Simulation summary

a shorted capacitor of polar (Pca21) ZrO2 (001) between Ta-ended TaN(111) electrodes, 8 cation planes thick, rock-salt TaN strained to fit the film, abrupt single-domain model, polarization counted from cubic fluorite
functional: PBEsol on r²SCAN+rVV10 geometries
remark: not checked against measurements; an electrode reconstructed
electric field across the film thickness (negative when opposing the polarisation): 3.9 MV/cm

reaction Al(iPr-amd)(CH3)* → Al(iPr-amd)* + CH3* on Al-terminated NiAl(100), iPr-amd: N,N'-diisopropylacetamidinate
functional: rev-vdW-DF2
remark: a much lower path may exist
length of the breaking Al-C bond in the transition state: 2.64 Å
ν‡ (magnitude of the imaginary frequency, fixed slab): 52 cm-1
net QTAIM charge on the adsorbate in the transition state: -0.58 e
change in forward activation energy on including zero-point energy: 0.00 eV

inward diffusion of F at the Si/Ti-terminated TiSi(210) surface, axes b < c < a, the most weakly bound atom of an adsorbed layer of 5.1 F atoms/nm² (5 per cell), with the others left on the surface, from its most stable site up to 2.15 Å deep to that 2.15 to 4.3 Å deep
functional: RPBE + harmonic transition-state theory on rescaled rev-vdW-DF2 geometries and vibrations
remark: not checked against measurements
base-10 logarithm of the rate constant in s⁻¹ at 200 °C: -1.8
base-10 logarithm of the rate constant in s⁻¹ at 300 °C: 0.8
base-10 logarithm of the rate constant in s⁻¹ at 400 °C: 2.6

amorphous ternary oxide containing gallium and zinc in a mole ratio of 1 to 1, O atom (neighbours Ga at 1.85 Å (which has 4 O), Ga at 1.86 Å (4 O), Zn at 2.10 Å (3 O); 3.36 Å from the defect) at an O vacancy (charge 0; the missing O was bonded to 2 Ga and 1 Zn; nearest metals Ga at 1.6 Å, Zn at 1.7 Å, Ga at 2.8 Å, Zn at 3.0 Å and Ga at 3.2 Å)
functional: HSE06 on r²SCAN geometries
remark: such values missed their lab check; a learned potential made the glass
C_Q(¹⁷O): 5.90 MHz
electric field gradient asymmetry parameter: 0.27

sinoite (Si$_{2}$N$_{2}$O), aluminum–aluminum complex (Al$_\text{Si}$–Al$_\text{Si}$), most stable configuration of each charge state
functional: HSEsol
remark: the supercell may bias an open shell's anisotropy; not checked against measurements
lowest eigenvalue of the elastic dipole tensor in charge state 0 (positive for lattice expansion): 6.6 eV
second-largest principal component of the elastic dipole tensor for charge state 0 (positive if the defect expands the lattice): 12.1 eV
largest eigenvalue of the defect force-dipole tensor at charge 0 (positive when the defect expands the lattice): 16.4 eV

PtSi [Pnma], unsupported nanowire of diameter 0.98 nm with its axis along [100], made, 28 atoms per unit cell, composition Pt$_{14}$Si$_{14}$
functional: r2SCAN
remark: this method missed its lab check on elements' work functions; partly reconstructed from the ideal cut
WF: 4.84 eV

clean Pt(111), C atom (bonded to 3 H and Si; one of 2 alike) of intact adsorbed SiMe2(NMe2)2, coverage 0.94 × 10¹⁴ cm⁻²
functional: PBEsol ΔSCF on r²SCAN+rVV10 geometries
remark: not checked against measurements
work-function-corrected C 1s BE shift (adsorbate-free surface Φ added) relative to C bonded to 3 H and Si in gas-phase Me2Si(NMe2)2: 0.37 eV

reaction MoCp2Cl2* → MoCp2Cl* + Cl* on Mo(110) precovered with 5.7 CH3 per nm², lateral cell area: 1.75 nm²
functional: harmonic transition-state theory on r²SCAN+rVV10//rev-vdW-DF2
remark: the same calculation in rev-vdW-DF2 missed its lab check on clean surfaces' barriers; an adsorbed state may be short-lived; may be too fast, as any rise to the separated fragments isn't counted
log10 of the forward rate coefficient in s⁻¹ at 200 °C: 7.0
log10 of the forward rate coefficient in s⁻¹ at 300 °C: 8.0
log10 of the forward rate coefficient in s⁻¹ at 400 °C: 8.7